{"formula": "Zr2Au2Zn15", "sg": "R-3m", "xc": "DFT (r2SCAN)", "interband ε2 at 3 eV": 26, "interband ε2 at 5 eV": 6.7}
{"formula": "U3HfSb5", "sg": "P63/mcm", "xc": "r²SCAN+rVV10", "density of states at the Fermi energy including spin-orbit interaction [per eV per atom]": 0.62}
{"formula": "TiMoAs2", "sg": "Pmc21", "xc": "DFT (r2SCAN)", "shear modulus G [GPa]": 86.0, "E-modulus [GPa]": 215, "Poisson's ratio": 0.25, "volumetric mass density [g/cm^3]": 7.30, "incompressibility K [GPa]": 140, "universal elastic anisotropy (AU)": 0.80}
{"formula": "V4SnSiC2", "sg": "P-6m2", "xc": "DFT (r2SCAN)", "V 3d partial density of states at the Fermi level per eV per V atom": 1.05, "Sn 5s partial density of states at the Fermi level per eV per Sn atom": 0.081, "Sn 5p partial density of states at the Fermi level per eV per Sn atom": 0.16, "Si 3p partial density of states at the Fermi level per eV per Si atom": 0.23, "C 2p partial density of states at the Fermi level per eV per C atom": 0.076}
{"formula": "GdYO2S", "sg": "P3m1", "xc": "DFT (r2SCAN)", "O 2p orbital occupancy per atom": 4.9, "centre of gravity of the occupied O 2p states with respect to the top of the valence band [eV]": -2.56, "S 3p orbital occupancy per atom": 4.8, "centre of gravity of the occupied S 3p states with respect to the top of the valence band [eV]": -1.46}
{"formula": "Pd3Pt12Cu", "sg": "P4/mmm", "xc": "DFT (r2SCAN)", "ρλ product along the least favorable axis [×10⁻¹⁶ Ω m²]": 8.72, "transport spin polarization [%]": 5}
{"formula": "MnRu3Al2", "sg": "Cmmm", "xc": "DFT (r2SCAN)", "formation enthalpy [eV/atom]": -0.55}
{"formula": "Rb6Br2Cl3F", "sg": "C2/m", "xc": "r²SCAN+rVV10", "energy separation ΔE to the next valence band [eV]": 0.00}